{"compound": "B2 AuZn", "space_group": "Pm-3m", "method": "rVV10", "remark": "without LO-TO splitting", "top optical phonon [cm⁻¹]": 126}
{"compound": "Mo₃ZrSi₈", "space_group": "C222", "method": "SevenNet-l3i5 (machine-learned potential)", "energy of formation [eV per atom]": -0.5}
{"compound": "W₃NbS₇Se", "space_group": "Cm", "system": "+2% strain along the [100] axis, no transverse cell relaxation", "method": "GFN1-xTB (tight binding)", "density of states within about 0.4 eV of the Fermi level [states/eV per atom]": 0.327, "energy relative to the unstrained cell [meV/atom]": 1.539, "uniaxial stress, positive in tension [GPa]": 1.361}
{"compound": "SiIn", "space_group": "Fm3̄m", "method": "GGA-PBEsol", "energy of formation [eV per atom]": 0.4}
{"compound": "Pb₂Nb₃Ta₃", "space_group": "R32", "method": "GGA-PBE", "volume [Å³ per atom]": 19}
{"compound": "Ti₂WHfO₈", "space_group": "Pm", "system": "uniaxial strain ε = -4.5% along [100]", "method": "r²SCAN", "density of states within about 0.4 eV of the Fermi level [states/eV per atom]": 0.480, "energy relative to the unstrained cell [meV/atom]": 9.880, "uniaxial stress, positive in tension [GPa]": -5.916}
{"compound": "AlGa₂Sb₃", "space_group": "Imm2", "system": "+3% strain along the [100] axis, no transverse cell relaxation", "method": "WC", "calculated band gap [eV]": 0.0}
{"compound": "SnSi₃O₈", "space_group": "Pmmm", "method": "GGA-PBE", "volume [Å³ per atom]": 9}